DFT results

rev-vdW-DF2 predicts that tetragonal HfVGe(100) in P4/nmm (11.0 Å film) (remark: doubtful: it includes the strain energy of another functional's geometry) has a surface energy γ of 2.60 J/m2. PET-OMat-S (machine-learned potential) gives tetragonal Hf3RuPd2(110) in P4/mmm (9.0 Å film) a surface energy γ of 1.45 J/m2. GGA-PBEsol predicts that the (11-20) surface of Hf4GaAsN2 in P-6m2 (8.2 Å film) has a surface energy γ of 2.00 J/m2. PET-OMat-S (machine-learned potential) predicts that rhombohedral Sc4IrCo2(0001) in R-3m (14.2 Å film) has a surface energy γ of 0.88 J/m2. MACE-MPA-0 (machine-learned potential) predicts that the (100) surface of Au3Cu in I4/mmm (5.9 Å film) has a surface energy γ of 0.93 J/m2. PET-OMat-S (machine-learned potential) predicts that the (010) surface of K2CdO2 in Pbcn (12.3 Å film) has a surface energy γ of 0.55 J/m2. r2SCAN meta-GGA gives tetragonal LaNiAgSi2(100) in P4/nmm (4.2 Å film) a surface energy γ of 1.35 J/m2. GGA-PBEsol gives orthorhombic HgGeSe(100) in Pmn21 (9.7 Å film) a surface energy γ of 0.26 J/m2. r²SCAN+D4 predicts that the (010) surface of Ga4N2PAs in Cm (5.3 Å film) (remark: doubtful: it includes the strain energy of another functional's geometry) has a surface energy γ of 0.70 J/m2. r2SCAN meta-GGA gives the (010) surface of BaMgF4 in Cmc21 (14.6 Å film) a surface energy γ of 0.37 J/m2. PET-OMat-S (machine-learned potential) predicts that rhombohedral Fe4CoGa2(0001) in R-3m (11.6 Å film) has a surface energy γ of 2.51 J/m2. GGA-PBEsol gives orthorhombic Sc6IrAg5(010) in Cmmm (7.1 Å film) a surface energy γ of 1.27 J/m2. MS-B86bl predicts that rhombohedral Mn3N2(0001) in R-3c (9.1 Å film) (remark: doubtful: it includes the strain energy of another functional's geometry) has a surface energy γ of 0.89 J/m2. HSE06 hybrid DFT predicts that monoclinic Al3B2P4As(010) in Cm (3.6 Å film) has a surface energy γ of 0.69 J/m2. r2SCAN meta-GGA predicts that hexagonal NbV2(10-10) in P63/mmc (8.7 Å film) has a surface energy γ of 2.74 J/m2. HSE12s gives the (311) surface of BaBi3 in Pm-3m (6.1 Å film) (remark: doubtful: it includes the strain energy of another functional's geometry) a surface energy γ of 0.32 J/m2. HSE06 hybrid DFT predicts that the (010) surface of CoAl2Si2 in C2/m (5.5 Å film) (remark: doubtful: it includes the strain energy of another functional's geometry) has a surface energy γ of 1.52 J/m2. HSE06 hybrid DFT gives tetragonal V2NbTa2C5(110) in I4/mmm (4.3 Å film) (remark: doubtful: it includes the strain energy of another functional's geometry) a surface energy γ of 1.65 J/m2. GGA-PBEsol gives orthorhombic Zn2CdTe3(100) in Cmc21 (13.1 Å film) a surface energy γ of 0.27 J/m2. GGA-PBEsol predicts that tetragonal Cd4SSe2Te(100) in I-42m (12.2 Å film) (remark: doubtful: the cell's symmetry or starting geometry may have kept it from a lower structure) has a surface energy γ of 0.66 J/m2. HSE12s predicts that monoclinic TlSbF6(100) in C2/m (15.3 Å film) (remark: doubtful: it includes the strain energy of another functional's geometry) has a surface energy γ of 0.05 J/m2. r2SCAN meta-GGA gives hexagonal HfV2B6(10-10) in P6/mmm (4.6 Å film) a surface energy γ of 3.67 J/m2. CHGNet 0.3.0 (machine-learned potential) gives L12 TiRh3(111) (13.2 Å film) a surface energy γ of 1.32 J/m2. PET-MAD-S 1.6 (machine-learned potential) gives monoclinic In4NP2As(010) in Cm (10.1 Å film) a surface energy γ of 0.59 J/m2.